Simulation summary

Formula & Space group & Functional & Result \\
\hline
Zr3RuB7 & Cmcm & DFT (r2SCAN) & electrons per atom (filled shells, Zr 4d) 2.9; band centre from the Fermi level (filled shells, Zr 4d) -3.41 eV; electrons per atom (filled shells, Ru 4d) 7.0; band centre from the Fermi level (filled shells, Ru 4d) -3.92 eV; electrons per atom (filled shells, B 2p) 2.5; band centre from the Fermi level (filled shells, B 2p) -5.00 eV \\
CsHSeO3 & P-1 & DFT (r2SCAN) & r2SCAN gap without the coupling 4.73 eV \\
C20H22B2N2O14 & P-1 & hybrid DFT (HSE06) & calculated least direct gap 3.95 eV; calculated band gap with spin-orbit coupling 3.63 eV \\
PtAu2Sb6 & P-31m & r2SCAN+rVV10 & mean Bader basin volume (Pt) 25.7 Å³; mean Bader basin volume (Au) 23.5 Å³; mean Bader basin volume (Sb) 26.0 Å³ \\
brackebuschite (Pb2MnV2O8(OH)) & - & hybrid DFT (HSE06) & calculated band gap 2.6 eV \\
Cu7Ag2 & I4/mmm & DFT (r2SCAN) & nearest neighbours (Cu–Cu) 2.47 Å; nearest neighbours (Cu–Ag) 2.71 Å \\
LaNi2SbP & P4/nmm & DFT (r2SCAN) & colour CIELAB (L*) 74; colour CIELAB (a*) 0.00; colour CIELAB (b*) 3; colour CIELAB (C*) 3 \\
RbPuGeTe3 & P21/m & r2SCAN+rVV10 & mean Bader charge (Rb) 0.79 e; mean Bader charge (Pu) 1.58 e; mean Bader charge (Ge) 0.32 e; mean Bader charge (Te) -0.90 e \\
MgAgZnAl & F-43m & DFT (r2SCAN) & mean Bader charge (Mg) 1.61 e; mean Bader charge (Ag) -1.40 e; mean Bader charge (Zn) -0.85 e; mean Bader charge (Al) 0.64 e \\
MgPd7Cu4 & P-1 & DFT (r2SCAN) & volume 14 Å³/atom \\
Mg3Ir3Cu2B & P-62m & DFT (r2SCAN) & states at Fermi level with spin-orbit coupling 0.36 per eV per atom; cohesive energy with spin-orbit coupling 4.59 eV/atom \\
CaMo2O5(SeO3)2 & P-1 & r2SCAN+rVV10 shifted to the HSE06 gap & onset of direct absorption at 1 per μm 3.83 eV; calculated onset above band gap 0.14 eV; onset of direct absorption at 10 per μm 4.24 eV; direct absorption at 589 nm 0.00 per μm; efficiency of an ideal solar cell 0.5 μm thick by direct absorption 0.2 % \\